We ran HISS on a Fe_C center in carbon (C) (Fd-3m) (spin magnetic moments of 0 and 1 μB in charge states 0 and -1, respectively) (remark: this method missed its lab check) and found that its acceptor ionization energy (0/1-) is 4.21 eV and its Ec − ε(0/1-) is 1.81 eV.

We ran B3LYP-D4/C-PCM on the first transition state in the aqueous oxidation of the Ge-Si bond of Ge(SiH3)(OH)2-SiH3 (a cluster model of SiGe) by H2O2 (6 further explicit waters, etchant at 1 mol/L, multistep oxidation; at this point: Si-O forms and 3 H transfers) and found that its Ge–Si(leaving group) distance is 2.429 angstrom and its unsigned wavenumber of the imaginary mode is 586 cm-1.

When an O atom (bonded to 2 Ga and 1 Zn; 3.55 Å from the defect) at an O vacancy (charge 0; the missing O was bonded to 1 In and 2 Ga; nearest metals Ga at 1.6 Å, Ga at 1.6 Å, In at 2.7 Å, Ga at 3.2 Å and Zn at 3.3 Å) in In-Ga-Zn oxide (amorphous, 2:1:2 metal atomic ratio) is calculated with DFT-r2SCAN (remark: such values missed their lab check; a learned potential made the glass), the ¹⁷O quadrupole coupling C_Q (eQV_zz/h) is 4.54 MHz and the ηQ is 0.53.

When h-BN-like ZnO with 50% Cd substitution on the cation sublattice, layers constrained to be planar (fully relaxed, single Zn24Cd24O48 SQS) is calculated with HSE06 on r2SCAN+rVV10 geometries (remark: not checked against measurements), the energy above the wurtzite phase is 88.7 meV per formula unit.

When CaSb2 (P21/m) (r2SCAN structure, axes b < a < c) is calculated with DFT-r2SCAN (remark: without dispersion, so weakly bound layers or chains may lie too far apart), the resistivity times electron mean free path (same λ for all states, from the directional mean of the conductivity) is 69.2 ×10⁻¹⁶ Ω m².

When a C atom (in C5H15N2Si; bonded to 3 H and N; C-N 1.47 Å; one of 2 alike) of reacted SiMe2(NMe2)2 (split into C5H15N2Si (on Mo) and CH3 (on Mo)) on clean (110) surface of molybdenum (surface coverage 0.89 nm⁻²) is calculated with PBEsol ΔSCF on r2SCAN+rVV10 geometries (remark: not checked against measurements; other products may be lower), the C 1s CLS (reference: C bonded to 3 H and N in gaseous BDMADMS, adsorbate-free surface WF added) is -0.68 eV.

We ran PBE0-D3(BJ) on gaseous Te(iBu)2 and found that its Te-C bond length (central atom to ligand) is 2.157 angstrom, its IAO atomic charge at the Te center is 0.24 e and its q_Bader(Te), central atom is 0.38 e.

When the gas-phase dissociation Ta(NtBu)H3⁻ → Ta(NtBu)H2 + H⁻ is calculated with ωB97M-V//ωB97X-D3(BJ) (remark: not checked against measurements), the reaction energy for dissociation at 0 K is 3.47 eV.

When the O⁻ + SeOF2⁺ ion-pair channel of gas-phase SeO2F2 under electron impact is calculated with PBE0-D3(BJ)//ωB97X-D3(BJ) (remark: not checked against measurements), the thermodynamic energy threshold E_thr at 0 K is 12.47 eV.

We ran ωB97M-V//ωB97X-D3(BJ) on the gas-phase dissociation InCl3(thf) → InCl2(thf) + Cl (thf: tetrahydrofuran) (remark: not checked against measurements) and found that its bond dissociation energy D_0 is 4.01 eV.

When the band of the Si-P stretch of PH2 bonded to Si (mixed with the motion of the slab's own bonds; one mode per cell) at the reacting site after the step PH3(g) → PH2* + H* (at two bonded surface atoms (bare Si and bare Si)) on otherwise hydrogen-terminated Si(110) surface (lateral cell size 1.3 nm²) is calculated with DFT-PBEsol (remark: not checked against measurements; the product may have lower forms), the IR intensity per cell with the field normal to the surface is 1.6 km/mol.

When an In atom (neighbours O at 2.06, 2.08, 2.18, 2.20 and 2.37 Å; nearest metal Zn at 3.25 Å; 4.43 Å from the defect) at an O vacancy (charge +1; the missing O was bonded to 2 In and 2 Ga; nearest metals Ga at 1.8 Å, Ga at 2.1 Å, In at 2.2 Å, In at 2.5 Å and Zn at 3.3 Å) in In-Ga-Zn oxide (amorphous, 2:3:1 metal atomic ratio) is calculated with HSE06 on r2SCAN geometries (remark: a learned potential made the glass; this form is never the stable one in HSE06), the integrated s spin density within the atom's PAW sphere is 0.004 electrons, the α minus β p-electron population in the atom's PAW sphere is 0.003 electrons and the d spin density integrated over the atom's PAW sphere is 0.001 electrons.